Calculated properties

[DFT-PBEsol] HfSnS₄ in I4̄: hole mass (harmonic mean over directions) = 0.996 m_e, shear modulus (Hill average) = 6.67 GPa, Young's modulus (Hill average) = 16.61 GPa, elastic constant C11 = 17.09 GPa, elastic constant C12 = 2.28 GPa